GGA-PBE gives a neutral Ni vacancy in C16 Zr2Ni in I4/mcm (24-atom cell) an average outward displacement of the defect's nearest neighbors of 0.004 angstrom and a displacement d$_{max}$ of the most displaced host atom of 0.072 angstrom.
GGA-PBE predicts that a neutral Hf-on-Ti antisite in HfTiN in Pmn21 (24-atom cell) has an average outward displacement of the defect's nearest neighbors of 0.062 angstrom and a displacement d$_{max}$ of the most displaced host atom of 0.077 angstrom.